Simulation summary

DFT (r2SCAN) run on La2Zn3In5 (space group Ibam) finished: minimum zinc–indium bond distance d_min = 2.57 Å, minimum lanthanum–indium bond distance d_min = 3.36 Å
r2SCAN+rVV10 run on orthorhombic BiYb₂BaNa₃Sb₂ (space group Amm2) finished: E_form = -0.9 eV per atom
r2SCAN+rVV10 run on C9H10Cl2CuN2 (space group P-1) finished: C45 = -0.9 GPa, C46 = -1.3 GPa, C56 = -1.7 GPa
r2SCAN+U run on monoclinic NiMgAgF₆ (space group C2/c) finished: magnetisation μ0M = 0.11 T
DFT (r2SCAN) run on CaTaRh2 (space group P4/mmm) finished: E_form = -0.5 eV per atom
DFT (r2SCAN) run on La2AgAu (space group Pmn21) finished: ρ × λ (worst axis) = 32.3 ×10⁻¹⁶ Ω m²
DFT (r2SCAN) run on Sr5Ca2Zn (space group Pbam) finished: DOS at EF = 0.79 per eV per atom
r2SCAN+rVV10 shifted to the HSE06 gap run on monoclinic CH₇N₉ (space group P2₁/c) finished: static refractive index n(0) = 1.63, ε∞ = 2.65, refractive index at 589 nm = 1.64, double refraction at long wavelengths = 0.272, birefringence at 589 nm = 0.284, reciprocal dispersive power = 51
DFT (r2SCAN) run on tetragonal HfMnCu₂S₄ (space group I4̄2m) finished: B/G = 3.93, longitudinal wave speed cL = 4.46 km s⁻¹, shear wave velocity = 1.94 km s⁻¹, mean acoustic wave velocity = 2.20 km s⁻¹, Debye temperature (ΘD) = 240 K, minimum lattice thermal conductivity κ_min = 0.63 W m-1 K-1
hybrid DFT (HSE06) run on hexagonal CrLi₈S₆ (space group P6₃cm) finished: theoretical energy gap = 2.3 eV
DFT (r2SCAN) run on Mg2AgAu4Zn (space group P4/mmm) finished: volume-specific absorption cross-section σ_abs/V of a small sphere in H₂O (400–700 nm) = 13 μm²/μm³, volume-specific absorption cross-section σ_abs/V of a small sphere in H₂O (700–1350 nm) = 1.9 μm²/μm³
DFT (r2SCAN) run on tetragonal Ir₉CoTi₂ (space group P4/mmm) finished: absolute local spin moment on Co including SOC = 2.13 μB
DFT (r2SCAN) run on monoclinic NdAl₃B₄O₁₂ (space group C2/c) finished: mean atoms-in-molecules (AIM) charge on Nd = 2.29 e, mean atoms-in-molecules (AIM) charge on Al = 2.61 e, mean atoms-in-molecules (AIM) charge on B = 2.43 e, mean atoms-in-molecules (AIM) charge on O = -1.65 e
DFT (r2SCAN) run on tetragonal PtPd₄Ba₂Sb₃ (space group P4̄m2) finished: theoretical band gap in the presence of spin-orbit coupling = 0.00 eV
r2SCAN+rVV10 run on triclinic C₈H₁₀N₂O₄ (space group P1̄) finished: VB1–VB2 splitting = 0.02 eV
r2SCAN+rVV10 run on tetragonal ScCa₄Se₅ (space group I4/mmm) finished: Ca 3d partial density of states at the Fermi level per eV per Ca atom = 0.13, Sc 3d partial density of states at the Fermi level per eV per Sc atom = 1.42, Se 4p partial density of states at the Fermi level per eV per Se atom = 0.025